compound, symmetry, case, method, remark, result
AlCl3I* → AlCl2I* + Cl* on θ-CuAl2(101) (Al/Cu-terminated), -, -, optB88-vdW//rev-vdW-DF2, the same calculation in rev-vdW-DF2 missed its lab check, activation barrier from the adsorbed reactant 0.00 eV
"InMe3 adsorbed on fluorinated anatase TiO2(001), with 4.7 terminal F per nm²", -, "coverage 0.78 per nm², intact", r2SCAN+rVV10, not checked against measurements; the real surface's reconstruction is left out; a bond of the surface opens, adsorption energy (negative if bound) -1.19 eV
Ru(0001) (clean), -, "band of the rock of CH3 bonded to N (mixed with the antisymmetric N-C stretch of CH3 bonded to N; the 3rd highest in wavenumber of 4 such; one mode per cell) at the reacting site after the step Ta(NMe2)5 → Ta(NMe2)4* + NMe2*, 1.0 nm² cell", r2SCAN+rVV10, not checked against measurements; the product may have lower forms, "infrared intensity (per cell, field normal to the surface) 0.1 km/mol"
HfC, Fm-3m, "in tension along [100], other stresses relaxed", DFT (PBEsol), not checked against measurements; in r2SCAN an instability sets in before the peak, engineering tensile strain at the peak stress 20 %
first transition state in the aqueous cleavage of the Si-C bond of SiF3-CH3 (a cluster model of a low-k organosilicate) by water, -, "1 further explicit water, in pure water, associative path; at this point: Si-O forms", B3LYP-D4/C-PCM, a structure keeps a stray imaginary mode, Si-C distance (bond to the leaving group) 1.838 Å; magnitude of the imaginary frequency 119 cm-1; Si-O distance (forming bond) 2.268 Å; angle between the forming bond and the bond to the leaving group 83 degrees
IrO(CH2CHCHCH2) adsorbed on the Ir(100) surface, -, -, rev-vdW-DF2, "this method missed its lab check; some starts fell apart, so it may be short-lived", "formation energy (against Ir(s), CH4(g), H2O(g) and H2(g)) 3.07 eV"
"a-HfO2, initially bare, with O swapped for 2 Br at 0.8 nm⁻²", -, "recoil ejection of Br from the surface, kick along the outward normal to the Br atom, which has 2 Br-Hf bonds to the surface and lies 0.40 Å below the highest atom, 1.19 nm² cell at 0 K", r2SCAN molecular dynamics, not checked against measurements; the fragment may still share charge with the slab where its flight was stopped; a learned potential made the glass, threshold recoil energy 6.39 eV; ratio of the threshold recoil energy to the frozen-atom removal energy 1.22
amorphous indium-zinc oxide (5:1 In:Zn), -, "O atom (neighbours Zn at 1.92 Å (which has 4 O), Zn at 2.07 Å (5 O), In at 2.08 Å (5 O)), defect-free, quenched sample 7, 1 eV broadening, energy scale calibrated to ZnO's measured peak", LAK with a full core hole on r2SCAN geometries, such values missed their lab check; a learned potential made the glass, onset of the O K-edge absorption (where the cross-section reaches 0.25 Mb) 531.23 eV; centroid of the O K-edge absorption (over 528 to 548 eV) 538.11 eV; peak energy of the O K-edge absorption (1st of 2 peaks) 534.5 eV; peak energy of the O K-edge absorption (2nd of 2 peaks) 540.2 eV
bare a-Al2O3, -, "C atom (in C5H7O2; bonded to O and 2 C; one of 2 alike) of reacted acetylacetone (enol) (split into C5H7O2 (on Al) and H (on O)), coverage 0.90 per nm²", r2SCAN ΔSCF on r2SCAN+rVV10 geometries, "not checked against measurements; one small patch, and a learned potential made the glass; other products may be lower", "initial-state part of the C 1s shift (relative to C bonded to O and 2 C in gaseous Hacac, C-O 1.25 Å, C-C 1.43 to 1.50 Å) 1.45 eV"
free-standing (011) slab of polar orthorhombic (Pca21) Hf0.5Zr0.5O2 with 8 cation layers, -, "polar axis c, Hf and Zr in alternate planes, with 3 × (O added as a peroxide) on each face per 37 Å² cell", r2SCAN+rVV10, not checked against measurements; includes the effect of the field from its faces' net charge; the bare film is only metastable, "energy change from the bare film (per O added as a peroxide, taking up O2, negative if favorable) 0.362 eV"
"SiMe3Cl adsorbed on fluorinated bixbyite Y2O3(111), with 9.3 F per nm²", -, "coverage 0.52 per nm², intact", r2SCAN+rVV10, "one of several forms of this termination; at best metastable, as a reacted form is lower in r2SCAN+rVV10", shortest bond from adsorbate Cl to surface Y 2.97 Å; largest change in Si-Cl bond length on adsorption 0.047 Å
reaction Rh(CH2CHCHCH)(Cp)* → Rh(Cp)* + CH2CHCHCH* on Rh(100), -, -, harmonic transition-state theory on rev-vdW-DF2, "this method missed its lab check on barriers; an adsorbate's ring lies on the surface, and has nearly left its metal; the barrier may be too low, as DFT didn't follow the whole path", log10 of the forward rate constant in s⁻¹ (200 °C) 3.1; log10 of the forward rate constant in s⁻¹ (300 °C) 5.0; log10 of the forward rate constant in s⁻¹ (400 °C) 6.3
gaseous WCl4(NiPr2), -, name: tetrachloro(diisopropylamido)tungsten, ωB97M-V//ωB97X-D3(BJ), not checked against measurements, adiabatic electron affinity 2.85 eV
zinc-blende SiGe, F-43m, "B on Ge's site next to Sb on Si's site, an ordered alloy, charge 0, C3v symmetry, local vibrational mode: the highest of 3, 2-fold degenerate", PBEsol at r2SCAN's lattice, -, "harmonic wavenumber (64-site cell, one k-point) 634 cm-1"
wurtzite CdSe (P63mc) with Ga on 6.25% of the Cd sites (1.1×10²¹ cm⁻³), -, "periodic array of neutral dopants, at the undoped r2SCAN+rVV10 lattice", r2SCAN meta-GGA, not checked against measurements, change from spin-orbit coupling in the Fermi level's depth in the band (undoped host with as many electrons in rigid bands) 0.001 eV
ZnO, -, "In_Zn-Vac_Zn, in its lowest form at each charge", HSE06 hybrid DFT, not checked against measurements, "relaxation volume (charge 0) 7.8 Å³; slope of the formation energy with tensile biaxial strain in the (001) plane (charge 0) -133 meV/%; slope of the formation energy with tensile strain under uniaxial stress along [100] (charge 0, minimum over orientations) -41 meV/%; slope of the formation energy with tensile strain under uniaxial stress along [100] (charge 0, maximum over orientations) -34 meV/%"
"MoCl5 on the hydroxylated (111) surface of cubic bixbyite In2O3, 3.4 bridging OH nm⁻²", -, "coverage 0.56 per nm², intact", RPBE-D3//r2SCAN+rVV10, "not checked against measurements; partly dissociated, with a bond stretched by over 18%; at best metastable, as a reacted form is lower in r2SCAN+rVV10; a bond of the surface opens", adsorption energy (negative if bound) -3.08 eV
atomic N adsorbed on α-quartz SiO2(10-10) with 7.6 vicinal silanols per nm², -, "coverage 0.76 per nm², reacted: NH (with H from the surface, on O)", ωB97M-V//r2SCAN+rVV10, the same calculation in r2SCAN+rVV10 missed its lab check; other products may be lower, reactive adsorption energy from the gas (negative if exothermic) -1.45 eV
the reaction Ni(CH2CHCH)* → Ni* + CH2CHCH* on Al-terminated NiAl(100), -, -, RPBE//rev-vdW-DF2, -, activation barrier from the adsorbed reactant 0.50 eV
AlH(CH3)2 on the Al-terminated RuAl(100) surface with a precoverage of 2.5 EtCp per nm², -, 1.61 nm² cell, rev-vdW-DF2, "the layer rearranges into a higher form than its reference, and a lower one may exist; the search may have missed a lower arrangement of the layer", net Bader charge on the adsorbate -0.32 e; work function change on adsorption 0.11 eV; highest harmonic wavenumber of the adsorbate 3024 cm-1
GaAs, -, "Se_As center, in its lowest form at each charge", r2SCAN meta-GGA, -, "relaxation volume (charge +1, Fermi level at the valence band top) 4.4 Å³; relaxation volume (charge +1, Fermi level at the conduction band bottom) 22.1 Å³; slope of the formation energy with tensile biaxial strain in the (001) plane (charge +1, Fermi level at the valence band top) -23 meV/%; slope of the formation energy with tensile strain under uniaxial stress along [110] (charge +1, Fermi level at the valence band top) -11 meV/%"
fluorine interstitial in the subsurface region of Mo(111), -, "the most weakly bound atom of an adsorbed layer of 9.7 F atoms/nm² (5 per cell), with the others left on the surface, most stable site up to 2.15 Å deep", r2SCAN+rVV10 on rescaled rev-vdW-DF2 geometries, "the same calculation in rev-vdW-DF2 missed its lab check on pure metals; metastable, as a structure with another adatom moved lies lower", energy relative to F on the surface 4.83 eV
amorphous indium-gallium oxide (1:5 In:Ga), -, "Ga atom (bonded to 4 O; 3.78 Å from the defect) at an O vacancy holding one H (charge -1; as H on metal; the missing O was bonded to 1 In and 2 Ga; nearest metals In at 1.8 Å, Ga at 2.0 Å, Ga at 2.2 Å, Ga at 3.3 Å and Ga at 3.5 Å)", r2SCAN meta-GGA, "such values missed their lab check; a learned potential made the glass; metals trap two of the electrons, and in HSE06 such forms are almost never as stable as charge +1", quadrupole coupling C_Q of ⁷¹Ga 22.5 MHz; field-gradient asymmetry η 0.77
"N dangling-bond defect (two N–Ga back bonds, one N–Al) after F addition, in the interfacial region of Al2O3 on Al0.25Ga0.75N(0001)", -, "1.3 Å into the Al0.25Ga0.75N from interface 2, the N face, (000-1), of Al0.25Ga0.75N against Al2O3", r2SCAN meta-GGA, one site in one model; a lower structure may be missing; the passivant doesn't stay bonded at the defect; the defect moves or rebonds away from this site; the same calculation in HSE06 missed its lab check, transition level above valence band of Al0.25Ga0.75N (0/-1) 0.61 eV; transition level above valence band of Al0.25Ga0.75N (-1/-2) 1.55 eV